* F-43m BP(111)B/F-43m SiC(111)A junction, coincidence cell 4: HSE06 (remark: not checked against measurements) valence band offset Ev(BP) − Ev(SiC) 1.25 eV, conduction band offset Ec(BP) − Ec(SiC) 0.98 eV
* Ag(111) on IrO2(101): r²SCAN+rVV10 separation work 1.51 J m⁻², work of adhesion (capped at twice the metal surface energy) 1.51 J m⁻², θc 77 deg, interface distance d_int 1.85 Å
* P4/nmm LaOCl(001)/Fm-3m Ag(100): r²SCAN+rVV10 (remark: this method missed its lab check) out-of-plane electronic dielectric constant of the film 3.94
* Au(111) on TaC(001): r²SCAN+rVV10 separation work 1.80 J m⁻², work of adhesion (capped at twice the metal surface energy) 1.80 J m⁻², interface distance d_int 2.70 Å
* Fd-3m La2Hf2O7(110) on Fm-3m Pt(110): r²SCAN+rVV10 (remark: an idealized interface; this method failed its lab check) reciprocal of the relaxed-ion interface capacitance per unit area 2.5 m²/F, relaxed-ion EOT penalty 0.9 Å
* crystalline TaVN2 deposited on amorphous Al2O3, interfacial oxygen 2 nm⁻²: r²SCAN (remark: a learned potential made the glass) metal work function after separation from the dielectric 4.489 eV, work of separation W_sep without relaxation 2.928 J m⁻²
* PtSi/3C-SiC(001): r²SCAN with HSE06 band edges (remark: this method failed its lab check) Schottky barrier Φn 0.70 eV, Schottky barrier Φp 1.52 eV
* K(110) on PbWO4(101) (scheelite structure): r²SCAN+rVV10 interface distance d_int 1.65 Å
* P63/mmc Ti(10-10)/F-43m CdTe(110): r²SCAN+rVV10 (remark: this method failed a lab check: work of separation) ideal work of separation (W_sep) 1.98 J m⁻²
* crystalline V3ZrN4 on amorphous Al2O3 with 2 O/nm² between them: r²SCAN (remark: a learned potential made the glass) metal work function after separation from the dielectric 4.471 eV, work of separation W_sep without relaxation 2.655 J m⁻²
* largely disordered Ru3Lu deposited on amorphous ZrO2, interfacial oxygen 4.5 nm⁻²: r²SCAN (remark: a learned potential made the glass; this method failed its lab check) effective work function (EWF) 4.079 eV
* P63/mmc Al5C3N(0001)/P63/mmc InGaO3(0001): r²SCAN+rVV10 ideal work of separation (W_sep) 1.26 J m⁻², minimum atom–atom distance between film and substrate 1.88 Å, dipole-induced potential shift at the interface 0.75 eV